We ran r2SCAN on HSE06 geometries on Al on Si's site next to S on Si's site in diamond cubic Si (space group Fd-3m) (charge 0, spin 1/2, about Cs symmetry, nucleus: Si with 4 Si at 2.35 to 2.36 Å, 3.65 Å from the atom with the most spin, mean of 2 alike) and found that its Voronoi spin population of the atom is 0.025 electrons.